Formula; Case; Method; Result
the first transition state in the aqueous cleavage of the Si-O bond of Si(OH)F2-OSiH3 (a cluster model of SiO2) by water; "3 further explicit waters, in pure water, associative path; at this point: Si-O forms"; B3LYP-D4/C-PCM; "Si–O_LG distance (LG: leaving group) 1.621 Å; magnitude of the imaginary wavenumber 153 cm-1; forming Si–O bond distance 2.257 Å; angle between the incoming and leaving groups at the reaction center 83 °"
the second transition state in the aqueous cleavage of the Si-O bond of Si(CH2NH2)(OH)2-OSiH3 (a cluster model of a low-k film or a silane's monolayer) by F⁻; "3 further explicit waters, etchant at 1 mol/L, associative path; at this point: Si-O breaks"; B3LYP-D4/C-PCM; "Si–O_LG distance (LG: leaving group) 2.335 Å; magnitude of the imaginary wavenumber 173 cm-1"
intermediate in the aqueous cleavage of the Si-O bond of Si(OH)2-O in the ring Si(OH)2O(Si(OH)2O)2 (a cluster model of strained SiO2) by F⁻; "3 further explicit waters, etchant at 1 mol/L, associative path; at this point: adduct"; B3LYP-D4/C-PCM; "Si–O_LG distance (LG: leaving group) 1.674 Å; length of the new Si-F bond 1.745 Å; angle between the newly formed bond and the leaving-group bond 90 °"
an intermediate of the gas-phase ligand exchange Ir(acac)(CO)2 + SiH2Cl2 → IrH(CO)2 + SiHCl2OC(CH3)(CHC(CH3)(O)); "singlet, whose only reacting bonds are the old Ir-O and the new Ir-H, off the path; acac: acetylacetonate"; ωB97X-D3(BJ); "Si-O internuclear distance for the bond formed in going from reactants to products 3.04 Å; Mayer bond index of the Si-O bond that the reaction creates 0.05"
gas-phase ligand-exchange TS for Si(OCH3)4 + Si2H6 → SiH(OCH3)3 + CH3OSiH2SiH3; singlet PES; ωB97X-D3(BJ); "forming Si–O bond length 1.88 Å; Mayer bond order between the bond-forming Si and O atoms 0.58"
TS2 (aqueous Si–O cleavage by NH2O⁻, Si(OSiH3)(OH)2-OSiH3 cluster model of SiO2); "3 further explicit waters, etchant at 1 mol/L, associative path; at this point: Si-O breaks"; B3LYP-D4/C-PCM; "Si–O_LG distance (LG: leaving group) 2.369 Å; magnitude of the imaginary wavenumber 187 cm-1"
second transition state in the aqueous cleavage of the Si-O bond of Si(OSiH3)3-OH (a cluster model of SiO2) by acetic acid; "3 further explicit waters, etchant at 1 mol/L, associative path; at this point: Si-O breaks"; B3LYP-D4/C-PCM; "Si–O_LG distance (LG: leaving group) 2.305 Å; magnitude of the imaginary wavenumber 112 cm-1"
third transition state in the aqueous cleavage of the Si-O bond of SiF3-OGe(OH)3 (a cluster model of SiGe's oxide) by OH⁻; "3 further explicit waters, etchant at 1 mol/L, associative path; at this point: 3 H transfers"; B3LYP-D4/C-PCM; "Si–O_LG distance (LG: leaving group) 1.826 Å; magnitude of the imaginary wavenumber 656 cm-1"
gaseous Si(O)MeF; name: fluoro(methyl)oxosilicon; ωB97X-D3(BJ); "Si–O interatomic distance 1.508 Å; Si–C interatomic distance 1.841 Å; Si–F interatomic distance 1.588 Å; angle subtended at Si by C and F 107 °; angle subtended at Si by C and O 129 °; angle subtended at Si by F and O 124 °"
fourth transition state in the aqueous cleavage of the Si-O bond of SiF3-OSi(OH)3 (a cluster model of SiO2) by HF with HCl; "3 further explicit waters, etchant at 1 mol/L, its parts already together, associative path; at this point: Si-O breaks"; B3LYP-D4/C-PCM; "Si–O_LG distance (LG: leaving group) 3.157 Å; magnitude of the imaginary wavenumber 44 cm-1"
third intermediate in the aqueous cleavage of the Si-O bond of SiF3-OSi(CH3)3 (a cluster model of a silylated oxide or low-k film) by OH⁻; "3 further explicit waters, etchant at 1 mol/L, associative path; at this point: adduct"; B3LYP-D4/C-PCM; Si–O_LG distance (LG: leaving group) 2.001 Å
second transition state in the aqueous cleavage of the Si-O bond of Si(OSi(OH)3)F2-OSi(OH)3 (a cluster model of SiO2) by F⁻; "3 further explicit waters, etchant at 1 mol/L, associative path; at this point: Si-O forms"; B3LYP-D4/C-PCM; "Si–O_LG distance (LG: leaving group) 1.704 Å; magnitude of the imaginary wavenumber 50 cm-1; forming Si–O bond distance 2.888 Å; angle between the incoming and leaving groups at the reaction center 78 °"
the product complex of the gas-phase silylation Nb(CH3O)5 + Si2H6 → Nb(CH3O)4(SiH3) + SiH3OCH3; singlet; ωB97X-D3(BJ); "Si-O internuclear distance for the bond formed in going from reactants to products 1.75 Å; Mayer bond index of the Si-O bond that the reaction creates 0.75"
TS2 (aqueous Si–O cleavage by HF2⁻, SiF3-OSi(OH)2F cluster model of SiO2); "3 further explicit waters, etchant at 1 mol/L, associative path; at this point: Si-F forms and H transfer"; B3LYP-D4/C-PCM; "Si–O_LG distance (LG: leaving group) 1.695 Å; magnitude of the imaginary wavenumber 87 cm-1; forming Si–F bond distance 2.420 Å; angle between the incoming and leaving groups at the reaction center 81 °"
second transition state in the aqueous cleavage of the Si-O bond of Si(NH2)(OH)2-OSiH3 (a cluster model of silicon oxynitride) by HF with H3O⁺; "3 further explicit waters, etchant at 1 mol/L, its parts already together, associative path; at this point: Si-O breaks and H transfer"; B3LYP-D4/C-PCM; "Si–O_LG distance (LG: leaving group) 2.328 Å; magnitude of the imaginary wavenumber 122 cm-1"
third intermediate in the aqueous cleavage of the Si-O bond of Si(OH)3-OSiH3 (a cluster model of SiO2) by water; "3 further explicit waters, in pure water, associative path; at this point: adduct"; B3LYP-D4/C-PCM; Si–O_LG distance (LG: leaving group) 1.939 Å